First-principles data

According to DFT-LDA, a neutral Si vacancy (site 2 of 3) in Si5C3Ge2 (space group C2) (30-atom cell, from the pure elements) (remark: doubtful: it includes the strain energy of another functional's geometry) has a formation energy of 4.05 eV.